DFT results

We ran r2SCAN on HSE06 geometries on a Fe_Ge center in Ge (at the measured lattice, charge -2, spin 2, about D2d symmetry, nucleus: Ge with 4 Ge at 2.44 to 2.45 Å, 7.99 Å from the atom with the most spin, mean of 4 alike) (remark: the isotropic part lacks core polarization) and found that its isotropic component of the germanium-73 hyperfine tensor is -1.01 MHz and its ⁷³Ge dipolar hyperfine constant T (A∥ = a_iso + 2T) is -0.05 MHz.